La<sub>4</sub>As<sub>2</sub>TeS [#74], (110) surface plane, d<sub>slab</sub> = 9.2 Å
functional: HSE06
remark: doubtful
work function: 2.74 eV

Sr<sub>2</sub>Ni<sub>3</sub> [#164], (11-20) surface plane, d<sub>slab</sub> = 8.1 Å
functional: r2SCAN+rVV10
work function: 2.88 eV

RuIrCo4 [Amm2], (010) surface, 6.5 Å film
functional: r2SCAN
work function: 4.51 eV

Ti7Ni3 [P63mc], (10-10) surface, 13.5 Å film
functional: BLYP
work function: 2.37 eV

FePtNi, (100) film, about 8 Å thick (on the ordered crystal's own axes)
functional: HSE06
work function: 4.73 eV

FeIr<sub>2</sub>Rh [#119], (100) surface plane, d<sub>slab</sub> = 3.8 Å
functional: BEEF-vdW
work function: 4.89 eV

Mg<sub>2</sub>Sc<sub>6</sub>N [#225], (111) surface plane, d<sub>slab</sub> = 5.2 Å
functional: r2SCAN
work function: 3.89 eV

Sc<sub>4</sub>FeAl<sub>3</sub> [#123], (110) surface plane, d<sub>slab</sub> = 11.3 Å
functional: HSE06
work function: 4.01 eV